Simulation summary

α-cristobalite SiO2(101) with 4.9 Si-H per nm², recoil ejection of SiH from the surface, recoil group: whole SiH, direction: outward normal, Si-O bonds to surface: 3, depth of group's Si below highest atom: 1.35 Å, cell: 1.63 nm², temperature: 0 K by DFT-r2SCAN (remark: not checked against measurements) -> frozen-atom removal energy (to take neutral SiH far away with every atom frozen) 16.31 eV